DFT results

With rigid-ion Morse (force field), we obtain for Zn₃Mg₄O₇ (R3m, no. 160) (-4.5% biaxial strain in the (11-20) plane) an energy relative to the unstrained structure of 46.57 meV atom⁻¹ and an average in-plane stress (σ_xx + σ_yy)/2 (tensile > 0) of -18.92 GPa. Calculations on Rh₂NiGe₃ (P3̄m1, no. 164) with PET-OMat-S (machine-learned potential) (remark: without LO-TO splitting) yield a highest optical phonon frequency at Γ of 188 cm⁻¹. Calculations on GaZn₂Pd₄Mg (Cmmm, no. 65) with DFT (r2SCAN) yield a longest Zn bond length in the first coordination shell of 3.056 Å. Calculations on RhRu₅ (C2/m, no. 12) (+2.4% biaxial strain in the (001) plane, other dimensions held) with DFT (r2SCAN) yield a calculated band-gap energy of 0.00 eV. Calculations on MoNb₃Hf₂N₆ (Amm2, no. 38) (-3% biaxial strain in the (001) plane) with hybrid DFT (HSE06) yield a cell volume per atom of 10.3 A^3/atom. With r2SCAN+rVV10, we obtain for Mn3CdO4 (Pmmm) (on the lattice of Mg3CdO4) a net magnetization of 1.88 μB per atom. With DFT (r2SCAN), we obtain for Na2ZnBr4 (Cmmm) a crystallographic density D_x of 3.668 g/cc, an average nearest-neighbor distance ⟨d_NN⟩ of 2.724 Å, an a of 8.503 Å, a cell parameter along the b axis of 11.63 Å, a cell length c of 3.945 Å and an average nearest-neighbor distance at the 6-coordinate Zn site of 2.663 Å. Calculations on In₄Ni₈Ti₂ScZr (I4/mmm, no. 139) with DFT (r2SCAN) yield a formation energy per atom of -0.43 eV atom⁻¹. Calculations on ZnSbP (P3m1, no. 156) with DFT (r2SCAN) yield a formation energy per atom of 0.12 eV atom⁻¹. Calculations on Pd₂Sc (Fd3̄m, no. 227) with TPSS yield a formation energy per atom of -0.65 eV atom⁻¹. With DFT-PBEsol, we obtain for GaCr₄ (I4/m, no. 87) an average nearest-neighbor distance ⟨d_NN⟩ of 2.373 Å, an a of 5.420 Å, a cell length c of 4.038 Å and an average nearest-neighbor distance at the 12-coordinate Cr site of 2.576 Å. With PET-OMAD-S+D3(BJ) (machine-learned potential), we obtain for C8H6ClN (P-1) a formation energy per atom of 0.01 eV atom⁻¹. Calculations on Mo₂V₅ (I4/mmm, no. 139) with PET-OMat-S (machine-learned potential) yield an incompressibility of 193 GPa. With DFT (r2SCAN), we obtain for Ag₂Au₆Mn (C2/m, no. 12) (+1.2% biaxial strain in the (100) plane) a density of electronic states g(E) within roughly 0.2 eV on either side of the Fermi level of 0.277 states/eV per atom, a DOS spin polarization near E_F of 2.67 %, a largest local spin magnetic moment μ_spin of 4.417 Bohr magnetons, an energy relative to the unstrained structure of 2.432 meV atom⁻¹ and an average in-plane stress (σ_xx + σ_yy)/2 (tensile > 0) of 1.875 GPa. Calculations on Ni₄BGe (P4/mmm, no. 123) with DFT (r2SCAN) yield an incompressibility of 197 GPa. Calculations on ZnAgKO₂ (C2/m, no. 12) with DFT (r2SCAN) yield a formation energy per atom of -1.06 eV atom⁻¹.